Simulation summary

Calculations on CdSb2 (I4_122, #98) ((110) in-plane biaxial strain of +0.75%) with optB86b-vdW yield a theoretical band gap of 0.00 eV.
With HSE06, we obtain for Al3CuNiPt (P3m1, #156) a theoretical band gap of 0.00 eV.